Simulation summary

HgAl4As4S [R3m] by HLE16 → calculated band gap 1.7 eV